Simulation summary

crystal & space group & system & functional & lowest zone-center optical phonon frequency (negative if imaginary) [cm^-1] \\
\hline
orthorhombic ordered In0.5Al0.5As0.5Sb0.5 & Pmm2 & -0.5% biaxial strain in the (001) plane & PET-MAD-S 1.6 (machine-learned potential) & 59.38 \\